[GGA-PBEsol] bare silicon (001) surface with a 2×1 reconstruction, band of the wag of H bonded to Ge and Si (mixed with the torsion of GeH2 bonded to Ge; one mode per cell) at the reacting site after the step Ge2H6(g) → Ge2H5* + H* (at neighbouring atoms of two dimers in one row (bare Si and bare Si)), A_cell = 2.4 nm² (remark: not checked against measurements; the product may have lower forms): IR intensity per cell with the field normal to the surface = 1.5 km/mol
[rev-vdW-DF2] α-cristobalite SiO2(101) with a single-silanol density of 4.9 nm⁻², band of the O-H stretch of weakly hydrogen-bonded OH bonded to Ga and Si (one mode per cell) at the reacting site after the step O-H* + GaMe3 → O-GaMe2* + CH4, A_cell = 1.6 nm² (remark: not checked against measurements; the product may have lower forms): IR intensity per cell with the field normal to the surface = 0.1 km/mol